DFT results

amorphous HfO2 with 6.7 OH/nm², reaction O-[C4H12NSi]* + HfCl4 → O-HfCl3* + [C4H12NSi]Cl at a full inhibitor layer of bis(dimethylamino)dimethylsilane (bound by SiMe2(NMe2)2 + H* → SiC4H12N* + C2H7N; 1.7 per nm²), cell footprint 1.19 nm², gas pressure set to 10 Pa
functional: transition-state theory on rev-vdW-DF2//r2SCAN+rVV10
remark: not checked against measurements; an unconfirmed saddle; one patch of a glass that a learned potential made; with estimated vibrations
log10 of net reaction events per site per second at 150 °C, disregarding competing reactions: -20.8
log10 of net reaction events per site per second at 250 °C, disregarding competing reactions: -14.3
log10 of net reaction events per site per second at 350 °C, disregarding competing reactions: -10.2

bare Cu(111), reaction Ru(tmm)(CO)3 → Ru(tmm)(CO)2* + CO* (Ru(tmm)(CO)3 = tricarbonyl(trimethylenemethane)ruthenium) at a full inhibitor layer of hexanethiol (bound by HexSH → C6H13S* + ½ H2; 6.1 per nm²), 1.48 nm² cell, gas at 10 Pa
functional: transition-state theory on optB88-vdW//r2SCAN+rVV10
remark: not checked against measurements; a surface atom is drawn up, over an unknown barrier; from a constrained structure, not a true saddle; the final products' energy is unknown; with estimated vibrations
log10 of net reaction events per site per second at 150 °C, disregarding competing reactions: -98.2
log10 of net reaction events per site per second at 250 °C, disregarding competing reactions: -79.5
log10 of net reaction events per site per second at 350 °C, disregarding competing reactions: -66.9

clean W(110), reaction [CH2O]* + HfCp(NMe2)3 → NMe2* + [CH2O]Hf(C5H5)(NMe2)2* (HfCp(NMe2)3 = (cyclopentadienyl)tris(dimethylamido)hafnium) at a full inhibitor layer of trimethoxy(propyl)silane (bound by Si(nPr)(OMe)3 → SiC5H13O2* + CH2O* + ½ H2; 2.0 per nm²), cell footprint 1.48 nm², gas pressure set to 10 Pa
functional: transition-state theory on rev-vdW-DF2//r2SCAN+rVV10
remark: not checked against measurements; from a constrained structure, not a true saddle; the final products' energy is unknown; with estimated vibrations
log10 of net reaction events per site per second at 150 °C, disregarding competing reactions: -34.0
log10 of net reaction events per site per second at 250 °C, disregarding competing reactions: -28.9
log10 of net reaction events per site per second at 350 °C, disregarding competing reactions: -25.3

bare Mo(110), reaction MoCp2H2 → C10H11Mo* + H* (by C-H scission; MoCp2H2 = bis(cyclopentadienyl)dihydridomolybdenum) at a full inhibitor layer of acetylacetone (enol) (bound by Hacac → C5H7O2* + ½ H2; 3.3 per nm²), less one molecule per cell,, 1.54 nm² cell, gas at 10 Pa
functional: transition-state theory on optB88-vdW//r2SCAN+rVV10
remark: not checked against measurements; assumes that the H is carried off; the top may be a constrained point on the way into the layer; with estimated vibrations
log10 of net reaction events per site per second at 150 °C, disregarding competing reactions: -14.2
log10 of net reaction events per site per second at 250 °C, disregarding competing reactions: -11.8
log10 of net reaction events per site per second at 350 °C, disregarding competing reactions: -10.1

amorphous Si3N4 with 4.3 NH2 and 4.3 NH per nm², reaction [C6H5S]* + MoCl5 → Cl* + [C6H5S]MoCl4 at a full inhibitor layer of benzenethiol (bound by PhSH + NH2* → C6H5S* + NH3; 3.4 per nm²), less one molecule per cell,, 1.16 nm² cell, gas at 10 Pa
functional: transition-state theory on rev-vdW-DF2//r2SCAN+rVV10
remark: not checked against measurements; from a constrained structure, not a true saddle; its edge-sharing tetrahedra may be unusually reactive; its electronic state is in doubt; one patch of a glass that a learned potential made; the slab has a lower form; with estimated vibrations
log10 of net reaction events per site per second at 250 °C, disregarding competing reactions: -12.3
log10 of net reaction events per site per second at 400 °C, disregarding competing reactions: -10.0
log10 of net reaction events per site per second at 550 °C, disregarding competing reactions: -8.5

amorphous SiO2 with 4.1 OH/nm², reaction O-H* + HfCp(NMe2)3 → O-Hf(C5H5)(NMe2)2* + HNMe2 (HfCp(NMe2)3 = (cyclopentadienyl)tris(dimethylamido)hafnium) at a full inhibitor layer of 1,2,4-triazole (bound by triazole + OH* → C2H2N3* + H2O; 3.4 per nm²), less one molecule per cell,, cell footprint 1.45 nm², gas pressure set to 10 Pa
functional: transition-state theory on ωB97M-V//r2SCAN+rVV10
remark: not checked against measurements; from a constrained structure, not a true saddle; one patch of a glass that a learned potential made; the slab has a lower form; with estimated vibrations
log10 of net reaction events per site per second at 150 °C, disregarding competing reactions: 2.4
log10 of net reaction events per site per second at 250 °C, disregarding competing reactions: 1.0
log10 of net reaction events per site per second at 350 °C, disregarding competing reactions: 0.0

clean Ru(0001), reaction HfCp(NMe2)3 → Hf(C5H5)(NMe2)2* + NMe2* (HfCp(NMe2)3 = (cyclopentadienyl)tris(dimethylamido)hafnium) at a full inhibitor layer of 1,3-dimethylimidazol-2-ylidene (bound by IMe → C5H7N2* + ½ H2; 3.8 per nm²), cell footprint 1.57 nm², gas pressure set to 10 Pa
functional: transition-state theory on optB88-vdW//r2SCAN+rVV10
remark: not checked against measurements; a surface atom is drawn up, over an unknown barrier; from a constrained structure, not a true saddle; the final products' energy is unknown; with estimated vibrations
log10 of net reaction events per site per second at 150 °C, disregarding competing reactions: -60.6
log10 of net reaction events per site per second at 250 °C, disregarding competing reactions: -50.3
log10 of net reaction events per site per second at 350 °C, disregarding competing reactions: -43.3

bare TiN(100), reaction [C4H7O]* + MoO2Cl2 → Cl* + [C4H7O]MoO2Cl* at a full inhibitor layer of butanal (bound by butanal → C4H7O* + ½ H2; 5.6 per nm²), 1.78 nm² cell, gas at 10 Pa
functional: transition-state theory on rev-vdW-DF2//r2SCAN+rVV10
remark: not checked against measurements; from a constrained structure, not a true saddle; its electronic state is in doubt; the product can fall back, so it assumes a further step that takes 1 s; the top may be a constrained point on the way into the layer; with estimated vibrations
log10 of net reaction events per site per second at 250 °C, disregarding competing reactions: -8.4
log10 of net reaction events per site per second at 400 °C, disregarding competing reactions: -7.2
log10 of net reaction events per site per second at 550 °C, disregarding competing reactions: -8.3

wurtzite CoO(0001) with 5.7 bridging OH per nm² (a model of cobalt's native oxide), reaction Ru(EtCp)2 → C14H17Ru* + H* (by C-H scission; Ru(EtCp)2 = bis(ethylcyclopentadienyl)ruthenium) at a full inhibitor layer of butanethiol (bound by BuSH + OH* → C4H9S* + H2O; 5.7 per nm²), 1.40 nm² cell, gas at 10 Pa
functional: transition-state theory on optB88-vdW//r2SCAN+rVV10
remark: not checked against measurements; from a constrained structure, not a true saddle; the final products' energy is unknown; this method nearly closes the oxide's gap; with estimated vibrations
log10 of net reaction events per site per second at 150 °C, disregarding competing reactions: -73.0
log10 of net reaction events per site per second at 250 °C, disregarding competing reactions: -59.3
log10 of net reaction events per site per second at 350 °C, disregarding competing reactions: -49.9

amorphous Al2O3 with 7.2 OH/nm², reaction [C2H5O]* + Mo(NtBu)2(NMe2)2 → NMe2* + [C2H5O]Mo(NtBu)2(NMe2) (Mo(NtBu)2(NMe2)2 = bis(tert-butylimido)bis(dimethylamido)molybdenum) at a full inhibitor layer of ethanol (bound by EtOH + OH* → C2H5O* + H2O; 5.4 per nm²), less one molecule per cell,, cell footprint 1.11 nm², gas pressure set to 10 Pa
functional: transition-state theory on r2SCAN+rVV10
remark: not checked against measurements; crowded by its periodic images; from a constrained structure, not a true saddle; in the adsorbed product the ligand only bridges to the surface; one patch of a glass that a learned potential made; the constraint may raise the top; the slab has a lower form; with estimated vibrations
log10 of net reaction events per site per second at 150 °C, disregarding competing reactions: -17.9
log10 of net reaction events per site per second at 250 °C, disregarding competing reactions: -15.9
log10 of net reaction events per site per second at 350 °C, disregarding competing reactions: -14.6

Si(100)-(2×1):H with one H per dimer atom, reaction SiMe3(NMe2) → SiMe3* + NMe2* (opening one of the surface's Si-Si bonds; SiMe3(NMe2) = (dimethylamino)trimethylsilane), cell footprint 1.18 nm², gas pressure set to 10 Pa
functional: transition-state theory on optB88-vdW//r2SCAN+rVV10
remark: r2SCAN+rVV10 missed its lab check on sticking probabilities; the product can fall back, so it assumes a further step that takes 1 s; with estimated vibrations
log10 of net reaction events per site per second at 150 °C, disregarding competing reactions: -20.4
log10 of net reaction events per site per second at 250 °C, disregarding competing reactions: -16.8
log10 of net reaction events per site per second at 350 °C, disregarding competing reactions: -14.8
log10 of net reaction events per site per second at 450 °C, disregarding competing reactions: -14.6